Computed values

Sn2Nb in Fddd, (010) surface, 7.4 Å slab by LDA (remark: doubtful: it includes the strain energy of another functional's geometry) -> surface formation energy 1.46 J/m²
Ag3Au in P63/mmc, (0001) surface, 7.1 Å slab by PBEsol -> work function φ 4.76 eV
gallium selenide (GaSe), neutral selenium monovacancy in a sheet, 36-atom cell, Se-rich growth conditions by SevenNet-0 (machine-learned potential) -> E_f 2.02 eV
AlNb in Cmmm by PBEsol -> atomic volume 16.4 Å³/atom